amorphous TiO2 with 4.1 OH/nm², reaction O-H* + MoOF4 → O-MoOF3* + HF, supercell area of 1.46 nm² by r2SCAN+rVV10 (remark: this method missed its lab check on barriers; one patch of a glass that a learned potential made) => activation barrier relative to the adsorbed state 0.64 eV, transition-state energy relative to the separated reactants -0.85 eV
pristine Cu(111), reaction MoO2Cl2 → MoO2Cl* + Cl* at a full inhibitor layer of butanethiol (bound by BuSH → C4H9S* + ½ H2; 6.1 per nm²), less one molecule per cell,, supercell area of 1.48 nm² by r2SCAN+rVV10 (remark: not checked against measurements; the inhibitors move aside, over an unknown barrier) => ΔE, separated reactants → adsorbed products -1.25 eV
amorphous phase of In-Ga-Zn-O with 3:1:1 cation stoichiometry, O atom (bonded to 3 In and 1 Zn; 2.77 Å from the defect) at an O vacancy holding one H (charge -1; as H on metal; the missing O was bonded to 3 In; nearest metals In at 1.8 Å, In at 2.0 Å, In at 2.5 Å, Zn at 2.6 Å and In at 3.6 Å) by LAK on r2SCAN geometries (remark: such values missed their lab check; a learned potential made the glass; metals trap two of the electrons, and in HSE06 such forms are almost never as stable as charge +1) => C_Q(¹⁷O) 2.23 MHz
monolayer of PtSe2 sliding over an identically oriented HfSe2 monolayer from the AbC AbC to the AbC BcA arrangement, stacking listed bottom to top, anions in uppercase, layers strained to a common in-plane lattice constant by HSE06-D3(BJ) on r2SCAN+rVV10 geometries (remark: not checked against measurements) => change in the electrostatic potential offset (upper vacuum plateau minus lower) 42.8 mV, switchable 2D polarization (half the absolute change in out-of-plane dipole moment per unit area) 0.189 pC/m
step from cyclo[C(CC)CHCHCHCHCH]* and O* (initial state) to cyclo[C(CC)CCHCHCHCH]* and OH* (final state) on the Mo(111) facet by RPBE//rev-vdW-DF2 (remark: not checked against measurements) => energy change of the surface reaction, each species adsorbed on its own 0.13 eV
c-silicon, Hf(i) center, most favourable atomic arrangement for each defect charge by r2SCAN (remark: the spin is unsure) => V_rel (q = 0) 11.1 Å3, formation energy sensitivity to equibiaxial tensile strain in the (001) plane for the defect with charge 0, ∂E_form/∂ε -85 meV/%, dE_f/dε for uniaxial stress ∥ [110] (ε > 0 in tension, q = 0, min. over orientations) -41 meV/%, strain sensitivity of the defect formation energy under [110] uniaxial tensile stress, signed maximum over orientations (q = 0) -39 meV/%
Al7BN8 (space group No. 8), Sb(Al) center, alloy with ordered site occupancy, 4b crystallographic site with 4 adjacent nitrogen atoms, 1.90 Å away on average by DD-RSH-CAM => minimum Sb–N interatomic distance in charge state +2 1.94 angstrom, magnitude of the Sb displacement from its lattice site for defect charge +2 0.04 angstrom, minimum Sb–N interatomic distance in charge state +1 2.00 angstrom, magnitude of the Sb displacement from its lattice site for defect charge +1 0.20 angstrom, minimum Sb–N interatomic distance in charge state 0 2.04 angstrom, magnitude of the Sb displacement from its lattice site for defect charge 0 0.30 angstrom
cubic boron arsenide (space group No. 216), F(As) center, charge q = 0, with off-site relaxation of F by HSE06 (remark: from a small supercell, whose images affect the defect strongly) => on-site IFC of F (softest axis) 2.9 eV/Å², on-site IFC of F (intermediate axis) 2.9 eV/Å², F self-force constant along the stiffest principal axis 25.5 eV/Å²
CuAl (space group No. 12), W(Al) center, Al site, Wyckoff position 2d, β = 125° by r2SCAN (remark: not checked against measurements) => defect formation energy relative to the lowest-energy W site at the Cu-rich limit where a native defect becomes spontaneous 1.16 eV, defect formation energy relative to the lowest-energy W site at the Al-rich limit where a native defect becomes spontaneous 2.06 eV, ΔE_f relative to the most stable W site (midpoint chemical potentials) 1.61 eV
wurtzite ZnO (space group P63mc), Ag on Zn's site, net spin 1 μB at charge 0 and 0 μB at charge -1 by DD-r2SCAN => ΔQ (0/-1) 1.87 amu^½ Å, max. atomic displacement, 0/-1 0.18 angstrom
clean Ru(0001) vs. amorphous SiO2 with 4.1 OH/nm², initial uptake of tricarbonyl(1,3-cyclohexadiene)ruthenium after the inhibitor trimethoxy(propyl)silane (100 Pa; a layer with a one-molecule gap in each cell wherever it stays), precursor supplied at 10 Pa by transition-state theory on optB88-vdW//r2SCAN+rVV10 (no better than guessing on published processes) (remark: r2SCAN+rVV10 missed its lab check on sticking probabilities; first steps on ideal surfaces, not a film's selectivity; one patch of a glass that a learned potential made; the limits are for a further step that takes 1 s or no time; the slab has a lower form; this approach missed its lab check on selectivity; uptake on Ru(0001) may be too high; uptake on SiO2 may be too low) => lower bound on the orders of magnitude by which uptake is faster on Ru(0001) than on SiO2 at 150 °C 1.5, upper limit of the common logarithm of the uptake rate on Ru(0001) divided by that on SiO2, 150 °C 10.0
Nb3Si (space group I-4), r2SCAN structure by r2SCAN + spin-orbit coupling + Boltzmann transport with a constant mean free path (remark: not checked against measurements) => transverse orbital magnetoresistance Δρ/ρ at Bλ = 100 T nm (averaged over three axes) 4.1 %, transverse orbital magnetoresistance Δρ/ρ at Bλ = 1000 T nm (averaged over three axes) 86 %, orbital Δρ/ρ (B ∥ I, three-axis average, Bℓ = 100 T nm) 1.6 %, orbital Δρ/ρ (B ∥ I, three-axis average, Bℓ = 1000 T nm) 26 %
(111) surface of cubic bixbyite In2O3, initially clean, after substitution of 2 F for each of 0.6 O atoms per nm², cell area 1.78 nm² by r2SCAN+rVV10 => broken back-bond count per simulation cell 0.0
amorphous InGaZnO4 with a low mass density of 4.75 g cm⁻³, In atom (neighbours O at 2.04, 2.16 and 2.16 Å; nearest metal Zn at 2.96 Å; 1.96 Å from the defect) with the most spin in its sphere at an O vacancy (charge +1; the missing O was bonded to 2 In and 1 Zn; nearest metals In at 2.0 Å, In at 2.5 Å, Zn at 2.7 Å, Ga at 3.3 Å and In at 3.6 Å) by HSE06 on r2SCAN geometries (remark: a learned potential made the glass; this form is never the stable one in HSE06) => atomic s spin population ρ_s in the PAW sphere 0.171 electrons, n_p↑ − n_p↓ within the atomic PAW sphere 0.091 electrons, n_d↑ − n_d↓ in the atom's PAW sphere 0.001 electrons
gas-phase reaction Zr(iPr)(NMe2)3 → ZrH(NMe2)3 + propene by CCSD(T)//PBE0-D3(BJ) (remark: not checked against measurements) => reaction enthalpy change, ΔH_rxn (298 K) 96.4 kJ/mol
gas-phase reaction Cr(CO)5(NCMe) → Cr(CO)4(NCMe) + CO, NCMe: acetonitrile by CCSD(T)//PBE0-D3(BJ) (remark: the program warned about an electronic state) => bond dissociation energy at 298 K (as an enthalpy) 153.9 kJ/mol
SiBrCl3(ads) → SiCl3(ads) + Br(ads) on TiSi(210) (Si termination, b < c < a setting) by RPBE//rev-vdW-DF2 (remark: the reactant is unbound in this method, so this means little) => E_a from the adsorbed reactant 0.46 eV
SiH4 adsorbed on β-Si3N4(10-10) with 4.5 NH2 and 4.5 NH per nm², coverage 0.76 per nm², intact by rev-vdW-DF2//r2SCAN+rVV10 (remark: not checked against measurements) => adsorption energy, negative when adsorption is favourable -0.28 eV
homogeneous gas-phase silylation step SiCl(CH3)3 + SiH4 → CH3SiCl(CH3)SiH3 + CH4 by ωB97X-D3(BJ) => Δ‡S at 298 K and 1 bar (singlet PES, referenced to separated reactants) -137.2 J/(mol K), ZPVE term in the enthalpy barrier for the singlet channel with respect to infinitely separated reactants 2.9 kJ/mol
SrRuO3/t-PbTiO3 (P4mm)/SrRuO3 (001) junction with SrO-terminated electrodes at zero bias (short circuit), 21 cation-containing layers, TiO2 facing the electrodes, cubic SrRuO3 perovskite strained into registry with the film, atomically abrupt, monodomain by LDA on r2SCAN+rVV10 geometries (remark: the same calculation in HSE06 missed its lab check; sensitive to spin; carriers spilled into the film in r2SCAN+rVV10, so barriers and fields reflect a pinned band edge, not the interface) => n-type SBH (polarization away from the interface) 1.18 eV, conduction-band offset from the electrode Fermi level (P toward the interface) -0.24 eV, hole Schottky barrier height with polarization pointing away from the interface 0.35 eV, hole Schottky barrier height with polarization pointing toward the interface 1.78 eV
diamond (carbon), Pt(C) center, defect charge +1, spin moment 1 μ_B, 1×10²⁰ defects per cm³, phonon-electron scattering not included by HSE06 (partly with r2SCAN force constants) + T-matrix and Boltzmann transport (remark: the same calculation in r2SCAN missed its lab check on dopants that give free carriers; leaves out scattering by the defect's spin or reorientation; rough, as its electronic state depends on the k-points; the force constants are rough) => mean phonon scattering rate at 4 THz due solely to defect-induced IFC changes 4.5 ns⁻¹, mean phonon scattering rate at 6 THz due solely to defect-induced IFC changes 47 ns⁻¹, mean phonon scattering rate at 8 THz due solely to defect-induced IFC changes 440 ns⁻¹, mean phonon scattering rate at 12 THz due solely to defect-induced IFC changes 160 ns⁻¹, mean phonon scattering rate at 16 THz due solely to defect-induced IFC changes 140 ns⁻¹, mean phonon scattering rate at 24 THz due solely to defect-induced IFC changes 110 ns⁻¹
the gas-phase abstraction Al(CH3CH(CH3)O)(CH3)2 + CH3 → Al(CH3CH(CH3)O)(CH2)(CH3) + CH4 by PBE0-D3(BJ)//ωB97X-D3(BJ) => enthalpy change from reactants to products at 298 K -23.6 kJ/mol
lead vacancy located in the (100) 180° domain wall of tetragonal PbTiO3, epitaxially strained to SrTiO3 (a and b fixed), charge state q = -2, defect at fractional coordinates (0, 0, 0) of the non-polar parent cell, one defect per 65 Å² of wall by PBEsol on r2SCAN+rVV10 geometries (remark: not checked against measurements; uncorrected for its images' field, which can attract the wall) => binding energy of the defect to the domain wall, positive for attraction 0.175 eV, abs(ΔE) between the two domains 0.001 eV
α-cristobalite SiO2(101) with 4.9 single silanols per nm², band of the rock of CH3 bonded to N (mixed with the C-C stretch of CH bonded to two C and Hf; the 2nd highest in wavenumber of 3 such; 3 modes per cell) at the reacting site after the step O-H* + HfCp(NMe2)3 → O-Hf(C5H5)(NMe2)2* + HNMe2, 1.6 nm² cell by r2SCAN+rVV10 (remark: such values missed their lab check in r2SCAN+rVV10; the product may have lower forms) => minimum harmonic wavenumber among the band's modes 1147 cm^-1, max. harmonic freq. in the band 1160 cm^-1
Mo(N(CH3)2)4 adsorbed on Si-terminated tetragonal MoSi2(112) by r2SCAN+rVV10//rev-vdW-DF2 (remark: the same calculation in rev-vdW-DF2 missed its lab check on binding energies; some starts fell apart, so it may be short-lived) => ΔG_ads (harmonic approximation, 200 °C, 10 Pa) -0.30 eV, ΔG_ads (harmonic approximation, 300 °C, 10 Pa) 0.02 eV, ΔG_ads (harmonic approximation, 400 °C, 10 Pa) 0.33 eV
the gas-phase dissociative electron attachment e⁻ + MoCpH(CO)3 → MoH(CO)3⁻ + Cp by B2GP-PLYP-D3(BJ)//ωB97X-D3(BJ) (remark: not checked against measurements) => E_th (thermochemical, 0 K) 2.13 eV
sublimation Ga2(C5H10N)2H4(s) → Ga2(C5H10N)2H4(g) (C5H10N has SMILES C1CC[N-]CC1), molecular solid, P21/c, 2 f.u. per primitive cell by rev-vdW-DF2 (remark: this method missed its lab check on differences between like compounds; probably too high, as the crystal has no thermal expansion or disorder) => S_gas − S_solid at 298 K and 1 bar 208 J/(mol K)
bare (010) surface plane of NiSi (Pnma indexing, shortest cell edge along b), inhibitor layer of (dimethylamino)trimethylsilane (bound by SiMe3(NMe2) → SiC5H14N* + ½ H2), supercell area of 1.13 nm² by optB88-vdW//r2SCAN+rVV10 (remark: r2SCAN+rVV10 missed its lab check on layers' densities and losses; another form might fill its gaps; the full layer is bonded otherwise than a lone molecule; the slab has a lower form) => full-layer coverage, until sites run out or further molecules gain over 0.5 eV less than the first 0.9 molecules per nm²
reactant complex for gas-phase abstraction from Al(CH3)2Cl by atomic hydrogen to give Al(CH2)(CH3)Cl and H2, spin multiplicity 2 by ωB97M-V//ωB97X-D3(BJ) (remark: not checked against measurements) => relative enthalpy ΔH at 298 K (isolated reactants taken as zero) -30.9 kJ/mol
CH2NC_ad → CHNC_ad + H_ad on IrSi (011) (Si-terminated, axes b < a < c) by RPBE//rev-vdW-DF2 (remark: not checked against measurements) => energy change of the surface reaction, each species adsorbed on its own 0.62 eV
clean RuAl(110) surface, surface Al atom (bonded to 6 Ru and 2 Al, and to O of the adsorbate; 0.1 Å above the adsorbate-free surface's top heavy atom) beside intact adsorbed acetylacetone (enol), adsorption density 1.00 nm⁻² by r2SCAN ΔSCF on r2SCAN+rVV10 geometries (remark: its lab check passed, but had no case like this) => ΔBE(Al 2p3/2) vs. the substrate peak 0.74 eV, ΔBE_initial(Al 2p3/2) vs. substrate peak 0.84 eV, screening component of the substrate-referenced aluminum 2p3/2 binding-energy shift -0.10 eV
freestanding (100)-oriented HfO2 thin film 6 cation layers thick, cut from the ferroelectric orthorhombic Pca2_1 phase, c-axis polarization, 4 H2O added to each side of the slab, in-plane cell area 25 Å² by r2SCAN+rVV10 (remark: not checked against measurements) => mean metal–ligand bond distance ⟨d⟩ in metal layer 1 numbered from the surface and averaged over the two faces 2.127 angstrom, mean metal–ligand bond distance ⟨d⟩ in metal layer 2 numbered from the surface and averaged over the two faces 2.131 angstrom, mean metal–ligand bond distance ⟨d⟩ in metal layer 3 numbered from the surface and averaged over the two faces 2.131 angstrom